First-principles data

We ran RPBE ΔSCF on r²SCAN+rVV10 geometries on a surface Co atom (bonded to H and 9 Co, and to C of the adsorbate; 0.1 Å above the adsorbate-free surface's top heavy atom) beside reacted RuCp2 (split into C10H9Ru (on Co) and H (on Co)) on bare Co(0001) (coverage 1.19 per nm²) (remark: its lab check passed, but had no case like this; its calibration, in a metal, may not carry over; other products may be lower; about the mean of a spin-split line) and found that its BE(Co 2p3/2) relative to the Fermi edge with single-line experimental calibration is 778.09 eV. When an O atom (bonded to 3 W of the surface) of reacted CO2 (split into CO (on W) and O (on W)) on adsorbate-free W(110) (coverage 0.88 per nm²) is calculated with r²SCAN on r²SCAN+rVV10 geometries (remark: other products may be lower), the O Bader charge (ground state) is -1.14 e, the Bader atomic charge q(O) in the core-hole final state, hole charge counted is -0.78 e and the adsorbate Bader electron gain in the core-hole state (overstates charge transfer) is 0.66. We ran transition-state theory on rev-vdW-DF2//r²SCAN+rVV10 on the reaction RuO4 → RuO4* (between the inhibitors) at a full inhibitor layer of aniline (bound by aniline → C6H6N* + ½ H2; 5.4 per nm²), less one molecule per cell, on clean copper (111) surface (1.48 nm² cell, gas at 10 Pa) (remark: not checked against measurements; from a constrained structure, not a true saddle; the adsorbed precursor is ionized, so this holds only at about one per cell; the top may be a constrained point on the way into the layer; with estimated vibrations) and found that its lg(r_net / s⁻¹) per site, competing pathways excluded, T = 150 °C is -7.5, its lg(r_net / s⁻¹) per site, competing pathways excluded, T = 250 °C is -6.0 and its lg(r_net / s⁻¹) per site, competing pathways excluded, T = 350 °C is -4.9. When the gas-phase dissociative electron attachment e⁻ + GeMe3(tBu) → GeMe3⁻ + tBu is calculated with PBE0-D3(BJ)//ωB97X-D3(BJ) (remark: not checked against measurements), the thermochemical threshold at 0 K is 1.79 eV. We ran DFT-r2SCAN on a Ga atom (neighbours O at 1.81, 1.84 and 1.89 Å; H at 1.63 Å; nearest metal Ga at 2.99 Å; 1.63 Å from the defect) at an O vacancy holding one H (charge +1; as H on metal; the missing O was bonded to 1 In, 1 Ga and 1 Zn; nearest metals Ga at 1.7 Å, Zn at 2.0 Å, In at 2.3 Å, Ga at 2.8 Å and Ga at 3.3 Å) in amorphous InGaZnO4 of low density (5.53 g/cm³) (remark: such values missed their lab check; a learned potential made the glass; includes a lasting rearrangement of the glass) and found that its ⁷¹Ga quadrupolar coupling constant C_Q is 16.1 MHz and its EFG asymmetry parameter η is 0.49. We ran r²SCAN + SOC + Boltzmann transport with a constant mean free path on hexagonal Cu2MgLa (space group P63/mmc) (r2SCAN structure) (remark: the same calculation in r2SCAN missed its lab check; so anisotropic that a polycrystal's value can lie far from the mean) and found that its ordinary Hall coefficient R0 at 295 K in a weak field parallel to a (negative for electron-like carriers) is 2.24 ×10⁻¹⁰ m³/C, its ordinary weak-field Hall coefficient at 295 K with the field along the c axis (negative for electron-like carriers) is 0.468 ×10⁻¹⁰ m³/C and its directional mean of the ordinary Hall coefficient for ωcτ ≪ 1 at 295 K (RH < 0 for electrons) is 1.65 ×10⁻¹⁰ m³/C. We ran r²SCAN+rVV10 on single Sb atom on freestanding 1T-PtS2 monolayer with one S vacancy in the top S layer (where it lands from below) and found that its net Bader charge of Sb is 0.94 e, its Hirshfeld spin population of Sb, N↑ − N↓ is 0.44 Bohr magnetons, its total magnetization is 1 Bohr magnetons, its shortest Sb–S interatomic distance is 2.41 Å and its shortest Sb–Pt interatomic distance is 2.64 Å. When Zn migration by the vacancy mechanism in MoSi2 (space group I4/mmm) (on Si's site, paired with a vacancy of Si, rich limits set by the pure elements or spontaneous vacancies, ignoring other compounds) is calculated with PBEsol on r²SCAN geometries (remark: the same calculation in r2SCAN missed its lab check; may not be converged with the cell's size; diffusion in real samples may be far faster), the activation energy for diffusion including vacancy formation in the molybdenum-rich limit is 2.59 eV and the activation energy for diffusion including vacancy formation in the silicon-rich limit is 3.49 eV. We ran DFT-r2SCAN on Y on Ge's site in α-quartz GeO2 (space group P3121) and found that its net atomic charge of Y from Bader analysis, defect charge state +3 is 2.28 e, its net atomic charge of Y from Bader analysis, defect charge state +1 is 2.27 e and its net atomic charge of Y from Bader analysis, defect charge state -1 is 2.25 e. We ran LAK with a full core hole on r²SCAN geometries on an O atom (neighbours Zn at 1.99 Å (which has 5 O), In at 2.00 Å (5 O), In at 2.05 Å (5 O)) in non-crystalline In–Ga–Zn oxide with [In]:[Ga]:[Zn] = 10:1:1 (defect-free, quenched sample 2, 1 eV broadening, energy scale calibrated to ZnO's measured peak) (remark: such values missed their lab check; a learned potential made the glass) and found that its oxygen K-edge XAS onset (0.25 Mb cross-section threshold) is 530.95 eV, its absorption-weighted mean photon energy ⟨E⟩ at the O K edge from 528 to 548 eV is 538.63 eV, its oxygen K-edge absorption peak energy (1st of 5 peaks) is 532.5 eV, its O K-edge absorption peak energy (2nd of 5 peaks) is 534.4 eV, its energy of the 3rd of 5 peaks in the O K-edge XAS spectrum is 536.2 eV and its E_peak (O K-edge XAS, peak 4 of 5) is 537.9 eV. When a free-standing HfO2 slab (parent phase: polar orthorhombic Pca21, orientation: (001), cation layers: 6) (polar axis c, with 2 × (F⁻ added on the positive face and O replaced by F on the negative face) per 26 Å² cell, faces named by its polarization as cut) is calculated with PBEsol on r²SCAN+rVV10 geometries (remark: not checked against measurements), the ΔE_bulk of the parent phase relative to the m-phase (P21/c) is 60.0 meV per cation. We ran B2GP-PLYP-D3(BJ)//ωB97X-D3(BJ) on gaseous MnO2F (name: fluorodioxomanganese) (remark: not checked against measurements; the double hybrid and the other functionals disagree; a ground state's spin is unsure; spin-contaminated) and found that its ionization energy without geometry relaxation is 12.90 eV and its adiabatic electron affinity is 2.27 eV. When a Cl atom (bonded to In; one of 3 alike) of intact adsorbed InCl3 on β-Si3N4(0001) with 6.0 NH2 and 6.0 NH per nm² (coverage 0.67 per nm²) is calculated with HSE06 ΔSCF on r²SCAN+rVV10 geometries (remark: its lab check passed, but had no case like this), the Cl 2p3/2 binding energy (referenced to the vacuum level of the adsorbate-free surface, calibrated to one measured line) is 202.90 eV. When the TS of the silylation SiH2Cl2(g) + SiH4(g) → SiH3SiH2Cl(g) + HCl(g) (singlet path) is calculated with ωB97X-D3(BJ), the imaginary frequency magnitude is 931 cm^-1, the length of the additional Si-H bond between the two reactants is 1.68 Å, the Mayer bond order of the extra silicon–hydrogen bond connecting the two reactant fragments is 0.29 and the q_Hirshfeld (first reactant fragment) is -0.18 e. We ran transition-state theory on optB88-vdW//r²SCAN+rVV10 on the reaction [C2F3O2]* + HfCl4 → Cl* + [C2F3O2]HfCl3* at a full inhibitor layer of CF3COOH (bound by CF3COOH → C2O2F3* + ½ H2; 6.3 per nm²) on bare Ru(0001) (1.57 nm² cell, gas at 10 Pa) (remark: not checked against measurements; a higher saddle may lie on the way; from a constrained structure, not a true saddle; with estimated vibrations) and found that its kB T² d ln k/dT for the reaction from the adsorbed state at 250 °C is 2.16 eV, its log10 of the first-order rate constant for reaction of the adsorbed species, in s⁻¹, at 250 °C is -8.8, its log10 of the back-reaction rate constant in s⁻¹ at 250 °C is -8.6 and its log10 of the reaction probability per impingement at T = 250 °C is -22.1. When an O vacancy near the interface of amorphous HfO2 on amorphous In2O3 (0.6 Å into the amorphous In2O3 from interface 1, total charge +2, reaction: H in the O vacancy + H on a nearby anion → the vacancy + H2) is calculated with DFT-r2SCAN (remark: one path at one site in one model; not checked against measurements), the activation energy of the reverse reaction is 0.20 eV. We ran scalar-relativistic r²SCAN on an isolated pair of neutral O and Zn atoms (lowest electronic state found) and found that its E_HOMO at R = 0.125 Å is -4.84 eV, its E_HOMO at R = 0.15 Å is -5.73 eV, its E_HOMO at R = 0.2 Å is -5.46 eV, its E_HOMO at R = 0.25 Å is -4.95 eV, its E_HOMO at R = 0.3 Å is -4.59 eV and its E_HOMO at R = 0.35 Å is -7.48 eV. When a Mg–P defect pair (MgSi–PSi) in α-quartz SiO2 (space group P3221) (charge 0, spin 1/2, about C1 symmetry, nucleus: Si with 4 O at 1.58 to 1.64 Å, 4.02 Å from the atom with the most spin) is calculated with PBEsol on HSE06 geometries (remark: HSE06, which gave the structure, may spread the hole too far; the isotropic part lacks core polarization), the isotropic hyperfine constant a(²⁹Si) is 10.5 MHz and the ²⁹Si anisotropic HFCC A_aniso (A∥ = A_iso + 2A_aniso) is -0.90 MHz. When the reaction Si2H6(g) → SiH3* + SiH3* (dissociative adsorption) at two top atoms that surface each other across a trough (bare Si and bare Si) on H-terminated Si(110) except at the reaction site (1.25 nm² cell) is calculated with transition-state theory on HSE06-D3(BJ)//r²SCAN+rVV10 (remark: r2SCAN+rVV10 missed its lab check on barriers; a barrierless path may exist), the log10 of the rate constant in s⁻¹ from the adsorbed state at 800 °C is 9.3 and the log10 of the rate constant in s⁻¹ from the adsorbed state at 1000 °C is 9.6. When the aqueous cleavage of the Sn-O bond of Sn(OH)3-OZn(OH)(H2O)2 (a cluster model of an oxide of In, Ga, Zn or Sn, such as IGZO or ITO) by HCl (3 further explicit waters, etchant at 1 mol/L, its parts already together, a path on which the metal first binds the new group) is calculated with ωB97M-V/C-PCM//B3LYP-D4 (remark: this method missed its lab check; includes the metal's uptake of water; the metal may hold too few waters; forms with a further bridge, which can be much lower, were left out), the free energy of the pre-reaction complex with respect to the isolated reactants at 25 °C is -147.1 kJ/mol, the activation free energy from the separated reactants to the first transition state (Sn–Cl bond formation) at 25 °C is -129.1 kJ/mol, the Gibbs energy with respect to the infinitely separated reactants of the intermediate with the bond intact and a new group other than water coordinated to the metal at 25 °C is -172.7 kJ/mol, the ΔG_TS2 relative to the free reactants (Sn-O breaking, T = 25 °C) is -108.3 kJ/mol and the relative Gibbs energy of the post-reaction complex (25 °C, separated reactants as zero) is -128.7 kJ/mol. When CH3CH(CH2)NC(CH2)N adsorbed on the Ni/Si termination of NiSi(111) is calculated with rev-vdW-DF2, the Bader charge on the adsorbate (net) is -2.64 e, the ΔΦ_ads at an area of 1.16 nm² per adsorbate is -0.70 eV and the highest adsorbate normal-mode frequency (harmonic approximation) is 3047 cm^-1. When the aqueous equilibrium [SiO2(OH)2]²⁻ + C2H5NO2 + H2O ⇌ [Si(C2H4NO2)(OH)5]²⁻ (ligand, in any protonation state: glycinate) is calculated with LC-ωPBE-D3(BJ)/SMD//B3LYP-D4 with no outer waters (remark: not checked against measurements, and ωB97M-V/SMD's mean absolute error on binding constants is 8.1 log units), the log K at 25 °C is -1.5. We ran B2GP-PLYP-D3(BJ)//ωB97X-D3(BJ) on the gas-phase ion-pair formation e⁻ + HfCp(OH)3 → Hf(OH)3⁺ + Cp⁻ + e⁻ (remark: not checked against measurements) and found that its thermochemical threshold at 0 K is 8.83 eV. We ran r²SCAN+rVV10 on tetragonal (P4mm) BaTiO3(001) sandwiched between short-circuited Cr(001) electrodes (16 cation planes thick, ending in TiO2 below and BaO above, bcc Cr strained to fit the film, single domain) (remark: not checked against measurements) and found that its minimum principal strain of the electrode matched to the film (tensile positive) is -0.6 % and its higher principal misfit strain in the electrode fitted to the film (+ tensile, − compressive) is -0.6 %. We ran DFT-r2SCAN on one H atom captured in an O vacancy in a-InGaZnO_x (In:Ga:Zn = 2:3:1) (mean over sites) (remark: a learned potential made the glass; not checked against measurements; leaves out levels buried in the valence band, so may be too shallow; some of its traps are shallow in r2SCAN, and may ionise in a larger cell) and found that its occupied Kohn–Sham defect level relative to the CBM, q = -1 is -0.47 eV. We ran transition-state theory on optB88-vdW//r²SCAN+rVV10 (no better than guessing on published processes) on the initial uptake of bis(ethylcyclopentadienyl)ruthenium after the inhibitor (dimethylamino)trimethylsilane (100 Pa; a full layer wherever it stays) on TiN(111), with a full layer of O in the places of the next N, and H on one O in three versus methylated amorphous SiO2 (a model of SiOCH), with 2.8 Si-CH3 and 1.4 OH per nm² (precursor at 10 Pa) (remark: r2SCAN+rVV10 missed its lab check on sticking probabilities; first steps on ideal surfaces, not a film's selectivity; one patch of a glass that a learned potential made; the slab may have a lower form; this approach missed its lab check on selectivity; uptake on oxidised TiN is rough) and found that its base-10 logarithm of the oxidized-TiN-to-SiOCH uptake rate ratio at 250 °C is 8.9 and its base-10 logarithm of the oxidized-TiN-to-SiOCH uptake rate ratio at 350 °C is 6.8. When the reaction AlH2(N(CH3)3)* → AlH(N(CH3)3)* + H* on Al-terminated γ-TiAl(110) is calculated with harmonic transition-state theory on rev-vdW-DF2 (remark: this method missed its lab check on barriers), the log₁₀ of the forward rate constant kf (s⁻¹) at 200 °C is 11.4, the log₁₀ of the forward rate constant kf (s⁻¹) at 300 °C is 11.7, the log₁₀ of the forward rate constant kf (s⁻¹) at 400 °C is 11.9 and the log10 of the backward rate constant in site⁻¹ s⁻¹ at 300 °C and unit coverages is 9.2. We ran transition-state theory on RPBE with r²SCAN+rVV10's prefactor on a single Ti adatom at a close-packed step on vicinal Mo(110) (remark: the same calculation in r2SCAN+rVV10 missed its lab check on barriers; the prefactor is assumed, and may be tenfold off) and found that its exchange rate per path for step descent at 25 °C is 0.050 s⁻¹, its exchange rate per path for step descent at 100 °C is 30 s⁻¹, its exchange rate per path for step descent at 250 °C is 43000 s⁻¹ and its exchange rate per path for step descent at 400 °C is 2.4e+06 s⁻¹. When substitutional vanadium on the Ga site in GaP (neutral, 2 unpaired electrons, 1e20 defects/cm³) is calculated with HSE06 (partly with r²SCAN force constants) + T-matrix and Boltzmann transport (remark: the same calculation in r2SCAN missed its lab check; leaves out scattering by the defect's spin or reorientation; from a small supercell, whose images affect the defect strongly), the average phonon-defect scattering rate at 0.5 THz due to the mass difference only is 0.00064 ns⁻¹, the average phonon-defect scattering rate at 1 THz due to the mass difference only is 0.011 ns⁻¹, the average phonon-defect scattering rate at 1.5 THz due to the mass difference only is 0.067 ns⁻¹, the average phonon-defect scattering rate at 2 THz due to the mass difference only is 0.28 ns⁻¹ and the average phonon-defect scattering rate at 3 THz due to the mass difference only is 4.1 ns⁻¹. We ran RPBE on diffusion of the Al self-interstitial along the coincidence interface of NiAl(110) with Ru(0001) (matched at 8:15 surface cells, rotated by 30°, Ru strained by -0.2% and -2.2%) (remark: the same calculation in r2SCAN missed its lab check; an idealized interface; the defect's lowest form includes an antisite, and might come apart; may depend on the cell's width) and found that its [001] migration barrier is 0.59 eV, its [1-10] migration barrier is 0.53 eV, its lowest-direction migration energy relative to bulk is 0.24 eV and its migration barrier in the easiest direction minus the bulk's, plus the segregation energy is -2.62 eV. We ran optB88-vdW//rev-vdW-DF2 on PF3 adsorbed on the Si-precovered (15.4 nm⁻²), Co/Si-terminated (100) surface of CoSi (1.17 nm² cell) (remark: the same calculation in rev-vdW-DF2 missed its lab check on clean surfaces) and found that its adsorbate binding energy (negative = attractive) is -0.29 eV and its coverage-induced change in adsorption energy from the clean surface (positive if weaker) is 1.55 eV. When an In atom (bonded to 6 O; 3.18 Å from the defect) at interstitial H (charge -1; as H on metal; nearest metals In at 1.8 Å, Zn at 2.3 Å, Zn at 2.6 Å, Zn at 2.7 Å and In at 3.2 Å) in amorphous InZnO_x (In/Zn = 1/1) is calculated with HSE06 on r²SCAN geometries (remark: such values missed their lab check, which had only other elements; a learned potential made the glass; usually not the lowest form at this charge), the ¹¹⁵In C_Q is -124 MHz.